DFT results

r²SCAN predicts that MgLu3O (space group Pm-3m) has a DOS near EF (about ±0.4 eV) of 0.550 states/eV per atom, a G_Hill of 54.87 GPa, a polycrystalline Young's modulus (Hill) of 134.1 GPa, an elastic stiffness coefficient c11 of 158.1 GPa, an elastic stiffness coefficient c12 of 44.56 GPa and an elastic stiffness coefficient c13 of 38.86 GPa. r²SCAN predicts that IrCu8 (space group I4/mmm) (+0.75% uniaxial strain along [110]) has an avg. transverse strain εT of -0.319 %. r²SCAN predicts that NbTaRu4 (space group Amm2) has a DOS near EF (about ±0.4 eV) of 0.701 states/eV per atom and a highest Γ-point phonon frequency of the simulation cell of 284.7 cm^-1. GGA-PBEsol gives L21 TiCo2Al (+2.4% biaxial strain in the (001) plane) (remark: without LO-TO splitting) a highest Γ-point phonon frequency of 364 cm^-1.